Experiment gives FeO (wüstite, Fm-3m) a density of 5.9 g/cm³.
Task: estimate the r2SCAN+U+rVV10 result for iron(II) oxide (I4/mmm, no. 139).
Answer: crystal density 5.82 g/cm^3 and ΔE vs. competing phases 20 meV/atom